First-principles data

[DFT-HSE06] HfZrO4 (Pc, #7), Ga substituting for Hf (Ga_{Hf}), polar orthorhombic phase, Hf and Zr in alternate (001) planes, charge -2, spin 1/2, about C1 symmetry, nucleus: O with 1 Ga at 1.96 Å, 1 Hf at 2.07 Å and 1 Zr at 2.09 Å, 1.96 Å from the atom with the most spin (remark: this charge is never the stable one): principal ¹⁷O hyperfine value (smallest in size) = -83.4 MHz, principal ¹⁷O hyperfine value (middle in size) = -83.8 MHz, principal ¹⁷O hyperfine value (largest in size) = -112 MHz, core-polarization part of the isotropic ¹⁷O hyperfine coupling = 6.30 MHz